Calculated properties

8-formula-unit SrTiO3 perovskite supercell with 4 Ca substituted for Sr and 4 Zr for Ti, single SQS, zero stress, space group P1; r²SCAN+rVV10 (remark: not checked against measurements); average distance from Zr to its bonded neighbors: 2.080 Å; d_min of Zr bonds: 2.045 Å; Zr effective coordination number: 6; maximum zirconium offset with respect to its site in the ideal structure: 0.06 Å; maximum oxygen offset with respect to its site in the ideal structure: 0.73 Å